Computed values

When the (100) surface of ferroelectric orthorhombic HfO2 (7.8 Å film) is calculated with HSE06@PBE, the conduction band minimum below the vacuum level is 2.52 eV. In the lab, HfO2 (phase not stated) shows an electron affinity of 2.5 eV. We ran DFT (LDA) on Hf2ZrAl (Pmm2) and found that its density of states within about 0.4 eV of the Fermi energy is 0.910 states/eV per atom. When zinc-blende GaSb (F-43m) is calculated with DFT (LDA), the highest Gamma-point phonon wavenumber of the calculated cell is 225.9 cm^-1. We ran DFT-r2SCAN on a neutral N interstitial (N_i) in Hf3Zr2N5 (C2/m) (30-atom cell) and found that its maximum displacement of a host atom from its unrelaxed position is 0.338 Å.